DFT results

| Crystal | Case | Theory | Remark | Specific resistance of one spin channel alone (spin up) [fΩ m²] | Specific resistance of one spin channel alone (spin down) [fΩ m²] |
|---|---|---|---|---|---|
| Mn-decorated Σ7(321)/[-111] STGB in fcc-Cu | substituting for Cu, 1.05 solute atoms per nm² | r2SCAN + Landauer transport | this method missed its lab check on pure metals' clean boundaries; the functionals differ widely on the added resistance; what a magnetic solute adds depends strongly on the functional; may not be converged | 0.302 | 0.344 |